Calculated properties

MoTa4 in R-3m, rhombohedral by HSE06 => min. optical phonon freq. at Γ (imag. as negative) 121.6 1/cm
WCu2Ni in I4/mmm by HSE06 => min. optical phonon freq. at Γ (imag. as negative) 135.0 1/cm
Mn2Ta3 in R-3m, rhombohedral by HSE06 => min. optical phonon freq. at Γ (imag. as negative) 159.8 1/cm
CaBa4Te5 in R-3m, rhombohedral by PBEsol => min. optical phonon freq. at Γ (imag. as negative) 35.97 1/cm, direction-averaged optical dielectric constant 6.451, orientationally averaged refractive index in the long-wavelength limit 2.540
AlGaB2P4 in Pm, monoclinic by BLYP => min. optical phonon freq. at Γ (imag. as negative) 102.4 1/cm
Si-III, +3% uniaxial strain along [001], other dimensions held by modified Tersoff (force field) => min. optical phonon freq. at Γ (imag. as negative) 115.1 1/cm
AuNb2C in R-3m, rhombohedral, +1.5% biaxial strain in the (10-10) plane by HSE06 => min. optical phonon freq. at Γ (imag. as negative) 70.13 1/cm
Sn2Rh in Fm-3m, cubic by rev-vdW-DF2 => min. optical phonon freq. at Γ (imag. as negative) 132.1 1/cm
V2W in C2/m by PBEsol => min. optical phonon freq. at Γ (imag. as negative) 147.8 1/cm
Cd2GeSe4 in I-42m, tetragonal, +1.6% biaxial strain in the (001) plane by r2SCAN => min. optical phonon freq. at Γ (imag. as negative) 50.65 1/cm, direction-averaged optical dielectric constant 6.103, orientationally averaged refractive index in the long-wavelength limit 2.470
Zn2PdLa in R3m, rhombohedral by r2SCAN => min. optical phonon freq. at Γ (imag. as negative) 64.51 1/cm
Y2Au2Te in P-6m2 by HSEsol => min. optical phonon freq. at Γ (imag. as negative) 48.13 1/cm
Bi2SrO4 in C2/m, monoclinic, +0.75% biaxial strain in the (100) plane by PET-OMAD-S+D3(BJ) (machine-learned potential) => min. optical phonon freq. at Γ (imag. as negative) 43.81 1/cm
Sc3S4 in I4/mmm, tetragonal by PET-MAD-S 1.6 (machine-learned potential) => min. optical phonon freq. at Γ (imag. as negative) 139.0 1/cm
Mg2HgZn2Se5 in R3m, +2% uniaxial strain along [11-20] by r2SCAN => min. optical phonon freq. at Γ (imag. as negative) 20.58 1/cm
PbCaF6 in Fm-3m, cubic, at 4 GPa by PBEsol => min. optical phonon freq. at Γ (imag. as negative) -78.29 1/cm, direction-averaged optical dielectric constant 2.102, orientationally averaged refractive index in the long-wavelength limit 1.450, optical birefringence (extraordinary minus ordinary) 0.000
1T-TiS2, +2.25% shear strain between [11-20] and [1-100] by HSE06+D3(BJ) => min. optical phonon freq. at Γ (imag. as negative) 145.7 1/cm
AlGaZn in F-43m, cubic by PBEsol => min. optical phonon freq. at Γ (imag. as negative) 161.5 1/cm, e-ph coupling constant 0.583, electronic mean free path at T = 300 K 10.21 nm
AlV4MgC2 in P-6m2, hexagonal by PBEsol => min. optical phonon freq. at Γ (imag. as negative) 90.46 1/cm, basal-plane ρ_e-ph at 300 K 26.18 μΩ·cm, phonon contribution to the c-axis resistivity at 300 K 84.26 μΩ·cm, e-ph coupling constant 0.267, electronic mean free path at T = 300 K 6.149 nm
SnLiBr3 in P2_1/m, monoclinic by PBEsol => min. optical phonon freq. at Γ (imag. as negative) 24.11 1/cm, direction-averaged optical dielectric constant 4.258, orientationally averaged refractive index in the long-wavelength limit 2.064
MoNb2HfO6 in R3, rhombohedral, on the lattice of HfV2MoO6 by r2SCAN (remark: doubtful: the cells may be in different spin or electronic states, so their differences needn't come from the stated change) => min. optical phonon freq. at Γ (imag. as negative) -192.9 1/cm
MgNb2Ru3 in P4/mmm by r2SCAN => min. optical phonon freq. at Γ (imag. as negative) 96.16 1/cm
Mg2Nb2Se7 in C2/m by SevenNet-0 (machine-learned potential) => min. optical phonon freq. at Γ (imag. as negative) 26.23 1/cm
Tl2YLaS4 in P2/m, monoclinic, +0.8% biaxial strain in the (001) plane by PBEsol => min. optical phonon freq. at Γ (imag. as negative) 34.20 1/cm, direction-averaged optical dielectric constant 7.404, orientationally averaged refractive index in the long-wavelength limit 2.721
AgFr2SbBr2Cl4 in I4/mmm, tetragonal by PET-MAD-S 1.6 (machine-learned potential) => min. optical phonon freq. at Γ (imag. as negative) 26.25 1/cm
RuW2Ta2 in I4/mmm, tetragonal by PBEsol => min. optical phonon freq. at Γ (imag. as negative) 103.1 1/cm, basal-plane ρ_e-ph at 300 K 33.14 μΩ·cm, phonon contribution to the c-axis resistivity at 300 K 42.09 μΩ·cm, e-ph coupling constant 0.879, electronic mean free path at T = 300 K 4.454 nm
ZnNiAgLa in R3m, rhombohedral by r2SCAN => min. optical phonon freq. at Γ (imag. as negative) 88.19 1/cm
In6PSb5 in C222, orthorhombic, +4.5% shear strain between [100] and [010] by r2SCAN => min. optical phonon freq. at Γ (imag. as negative) 40.20 1/cm
ZnMg2O3 in P-6m2, hexagonal by PBEsol => min. optical phonon freq. at Γ (imag. as negative) 105.0 1/cm, isotropic average of the lattice thermal conductivity tensor at 300 K 25.09 W/(m·K), 300 K lattice thermal conductivity (LTC) transverse to the c axis 23.28 W/(m·K), c-axis lattice thermal conductivity at 300 K 28.71 W/(m·K), directionally averaged lattice thermal conductivity at 300 K without isotope scattering 25.91 W/(m·K)
Ti2ZrN in Cmmm, orthorhombic by PBEsol => min. optical phonon freq. at Γ (imag. as negative) 177.1 1/cm, e-ph coupling constant 0.202, electronic mean free path at T = 300 K 11.26 nm
Cu2CoBaO4 in P4/mmm, tetragonal, on the lattice of SrCoCu2O4 by CHGNet 0.3.0 (machine-learned potential) => min. optical phonon freq. at Γ (imag. as negative) 98.16 1/cm
Al4InAs4Sb in I-4m2, tetragonal by PET-MAD-S 1.6 (machine-learned potential) => min. optical phonon freq. at Γ (imag. as negative) 54.74 1/cm